First-principles data

Task: estimate the DFT (PBEsol) result for In2GaBN4 (P3m1).
Answer: mean atomic volume 12.0 Å^3/atom